Calculated properties

Q: What does r2SCAN give for tetragonal Bi2EuO4Br in P4/mmm?
A: The density of states within about 0.4 eV of the Fermi level is 0.128 states/eV per atom, the spin polarisation near the Fermi level is 98.74 % and the largest spin moment on one atom is 5.881 μB.

Task: estimate the PBEsol result for Tl substituting for Ga in InGa4Bi in F-43m (6.25% Tl).
Answer: density of states within about 0.4 eV of the Fermi level 0.435 states/eV per atom

Task: estimate the LDA result for a S_V center (site 2 of 3) in trigonal V5Ba5O14 in P-3m1 (1 out of 5).
Answer: density of states within about 0.4 eV of the Fermi level 0.274 states/eV per atom, spin polarisation near the Fermi level 8.88 %, net spin moment of the cell 2.929 μB and largest spin moment on one atom 1.658 μB

Task: estimate the HSE06 result for Au substituting for Mg in Mg2Pd8Zn in P4/mmm (25% Au).
Answer: density of states within about 0.4 eV of the Fermi level 0.502 states/eV per atom

Task: estimate the vdW-DF3-opt2 result for a neutral Bi vacancy in Pd6ZnBi in P4/mmm (32-atom cell).
Answer: density of states within about 0.4 eV of the Fermi level 0.827 states/eV per atom

Task: estimate the vdW-DF3-opt1 result for Hg substituting for Ga (9-fold site) in YPd6Ga4 in P-6m2 (1 in 12).
Answer: density of states within about 0.4 eV of the Fermi level 0.408 states/eV per atom

Q: What does mTASK give for cubic Cr5Ti3 in Im-3m (remark: doubtful)?
A: The density of states within about 0.4 eV of the Fermi level is 1.117 states/eV per atom, the spin polarisation near the Fermi level is -40.07 % and the largest spin moment on one atom is 3.405 μB.

Q: What does TM give for TiAl2 in I41/amd?
A: The density of states within about 0.4 eV of the Fermi level is 0.448 states/eV per atom.

Q: What does PBEsol give for Sn substituting for P (4-fold site) in WP2 in Cmc21 (1 in 24)?
A: The density of states within about 0.4 eV of the Fermi level is 0.222 states/eV per atom.

Task: estimate the PBEsol result for tetragonal AlInZr2 in P4/mmm.
Answer: density of states within about 0.4 eV of the Fermi level 0.671 states/eV per atom

Q: What does r2SCAN give for trigonal Hf3S5Te in P3m1 (remark: doubtful)?
A: The density of states within about 0.4 eV of the Fermi level is 0.177 states/eV per atom.

Q: What does GAM give for a N_C center (next to 1 Hf, 2 Nb and 3 Ta) in monoclinic Nb3Ta3Hf2C8 in C2/m (12.5% N substitution)?
A: The density of states within about 0.4 eV of the Fermi level is 0.300 states/eV per atom.

Task: estimate the r2SCAN result for a Hf_Sc^× center in tetragonal CuHfSc in I4mm (27-atom supercell).
Answer: density of states within about 0.4 eV of the Fermi level 1.081 states/eV per atom

Q: What does PBEsol give for a Ce_Hf center in rock-salt hafnium nitride in Fm-3m (1 out of 16)?
A: The density of states within about 0.4 eV of the Fermi level is 0.340 states/eV per atom.

Task: estimate the optPBE-vdW result for a V_Cr^× center (site 3 of 5) in tetragonal Cr5NbTa2N4 in P4mm (48-atom supercell) (remark: doubtful).
Answer: density of states within about 0.4 eV of the Fermi level 0.473 states/eV per atom, spin polarisation near the Fermi level 8.52 %, net spin moment of the cell 9.274 μB and largest spin moment on one atom 2.240 μB

Task: estimate the r2SCAN+D3(BJ)-ATM result for a neutral Zr vacancy in Zr2NbSi2 in P4/mbm (30-atom cell).
Answer: density of states within about 0.4 eV of the Fermi level 0.519 states/eV per atom